Computed values

Mg2NiIn8 (#123), neutral Mg vacancy, 33-atom cell | r2SCAN | average nearest-neighbor outward relaxation at the defect site: -0.053 angstrom | largest host-atom relaxation distance: 0.066 angstrom
MgCd5Se2Te4 (#156), neutral Cd vacancy (site 5 of 5), 36-atom cell | PBEsol (remark: doubtful: the moment doesn't fit the electron count, so bands are partly filled on this k-mesh) | total spin magnetic moment of the cell: 1.109 Bohr magnetons | largest atomic spin magnetic moment: 0.135 Bohr magnetons
Nb6Mn7 (#166), (10-11) surface, 4.1 Å film | BEEF-vdW | E_vac − EF: 3.93 eV
ZrPd3 (#139), (100) surface, 5.9 Å film | SOGGA | near-Fermi-level density of states (DOS, window half-width ≈ 0.2 eV): 0.733 states/eV per atom
Mg2La (#194), neutral La antisite on the Mg site (site 2 of 2), 36-atom cell, La-rich | rMS-RPBEl (remark: doubtful: it includes the strain energy of another functional's geometry) | defect formation energy: 0.33 eV
Cs2GeBr6 (#225), (110) surface, 15.1 Å film | HSE06 | ⟨dNN⟩: 2.773 angstrom | height difference between the highest and lowest nuclei in the film: 15.02 angstrom | smallest interatomic separation: 2.452 angstrom
AuZn2Ga (#123) | vdW-DF2 (remark: doubtful: it relaxed to a cell whose proportions differ from the given one's by over 8%) | atomic volume: 20.7 Å³/atom
double perovskite strontium aluminum tantalate, Ta-site Na, 1 in 4 | PBEsol (remark: doubtful: the moment doesn't fit the electron count, so bands are partly filled on this k-mesh) | total spin magnetic moment of the cell: 2.889 Bohr magnetons | largest atomic spin magnetic moment: 0.275 Bohr magnetons